## ZnHf₂N (#63)
r2SCAN results
magnitude of the N quadrupole coupling constant: 0.813 MHz
highest-frequency N NQR line: 0.652 MHz

## Ga₂Ru₂Ca₂C (#12)
r2SCAN results
magnitude of the Ru quadrupole coupling constant: 66.1 MHz
highest-frequency Ru NQR line: 18.6 MHz
principal EFG component V_zz at the Ga site: 5.97 ×10²¹ V/m²
gallium electric field gradient (EFG) asymmetry parameter: 0.70
magnitude of the Ga quadrupole coupling constant: 24.7 MHz
highest-frequency Ga NQR line: 13.3 MHz

## ordered Hf₀.₈Zr₀.₂C (#87)
r2SCAN results
magnitude of the Zr quadrupole coupling constant: 3.14 MHz
highest-frequency Zr NQR line: 0.942 MHz

## Mn2Pd5Sb (Pbam)
r2SCAN results
magnitude of the Sb quadrupole coupling constant: 54.9 MHz
highest-frequency Sb NQR line: 16.5 MHz

## Ga₂Sr (#191)
r2SCAN results
magnitude of the Ga quadrupole coupling constant: 16.0 MHz
highest-frequency Ga NQR line: 8.02 MHz

## V₂SnPbO₈ (#12)
r2SCAN results
magnitude of the V quadrupole coupling constant: 1.87 MHz
highest-frequency V NQR line: 0.393 MHz

## zincalstibite (Zn₂AlSbO₁₂H₁₂)
r2SCAN+rVV10 results
magnitude of the Al quadrupole coupling constant: 1.23 MHz
highest-frequency Al NQR line: 0.368 MHz
principal EFG component V_zz at the Sb site: -0.41 ×10²¹ V/m²
antimony electric field gradient (EFG) asymmetry parameter: 0.00
magnitude of the Sb quadrupole coupling constant: 5.39 MHz
highest-frequency Sb NQR line: 1.62 MHz

## SrSc2Ir9 (R-3m)
r2SCAN results
magnitude of the Sc quadrupole coupling constant: 7.65 MHz
highest-frequency Sc NQR line: 1.64 MHz

## CrAgRb₂Cl₆ (#225)
r2SCAN+U+rVV10 results
magnitude of the Cl quadrupole coupling constant: 28.4 MHz
highest-frequency Cl NQR line: 14.2 MHz

## MnBa₃Ge₂O₈ (#164)
r2SCAN+U results
magnitude of the Ge quadrupole coupling constant: 32.3 MHz
highest-frequency Ge NQR line: 5.39 MHz

## Rh₁₂SrB₆ (#166)
r2SCAN results
magnitude of the B quadrupole coupling constant: 0.562 MHz
highest-frequency B NQR line: 0.307 MHz

## CoLa₅Ge₂ (#55)
r2SCAN results
magnitude of the Ge quadrupole coupling constant: 15.6 MHz
highest-frequency Ge NQR line: 2.42 MHz

## IrCoMg₂P₂ (#72)
r2SCAN results
magnitude of the Co quadrupole coupling constant: 18.6 MHz
highest-frequency Co NQR line: 3.98 MHz
principal EFG component V_zz at the P site: -4.94 ×10²¹ V/m²
phosphorus electric field gradient (EFG) asymmetry parameter: 0.04

## MnMgF₆ (#148)
r2SCAN+U results
magnitude of the Mn quadrupole coupling constant: 1.38 MHz
highest-frequency Mn NQR line: 0.414 MHz
principal EFG component V_zz at the F site: 15.0 ×10²¹ V/m²
fluorine electric field gradient (EFG) asymmetry parameter: 0.13

## C₄H₉NO₂S (#2)
r2SCAN+rVV10 results
magnitude of the S quadrupole coupling constant: 38.8 MHz
highest-frequency S NQR line: 20.9 MHz

## BiInNi₂Zr₂ (#122)
r2SCAN results
magnitude of the Ni quadrupole coupling constant: 12.9 MHz
highest-frequency Ni NQR line: 7.35 MHz
principal EFG component V_zz at the In site: -1.46 ×10²¹ V/m²
indium electric field gradient (EFG) asymmetry parameter: 0.00
magnitude of the In quadrupole coupling constant: 27.2 MHz
highest-frequency In NQR line: 4.53 MHz